Computed values

Within HSE06, monoclinic Al2In2NP2As [Pm] (remark: doubtful: it includes the strain energy of another functional's geometry) is found to have an energy relative to the composition-weighted average of Al4NP2As and In4NP2As in their Pm forms of -48.88 meV per atom.